DFT results

At the r2SCAN level, La2YCo9 [R-3m] shows a local magnetic moment on La of -0.32 μB and a local magnetic moment on Y of -0.28 μB. At the r2SCAN level, LaNiRhGe2 [I-4m2] shows a local magnetic moment on La of 0.05 μB, a local magnetic moment on Ni of 0.57 μB and a local magnetic moment on Rh of 0.35 μB.